DFT results

## orthorhombic SrIn5 (Cmmm, No. 65), (100) face, film thickness 7.0 Å
HSE results
work function Φ: 3.52 eV

## monoclinic GaAlBAs3 (Cm, No. 8), (010) face, film thickness 9.4 Å
r2SCAN+rVV10 results
electron affinity: 4.35 eV

## hexagonal Ca3CoIn3Sn2 (P-62m, No. 189), neutral tin on the calcium site, 27-atom simulation cell, with respect to the elemental phases
GGA-PBEsol results
defect formation enthalpy ΔH_f: 0.92 eV

## tetragonal SrMgPd2Ga (I-4m2, No. 119), (100) face, film thickness 6.3 Å
DFT-LDA results
electronic DOS in a window of about ±0.2 eV centered on the Fermi energy: 0.500 states/eV per atom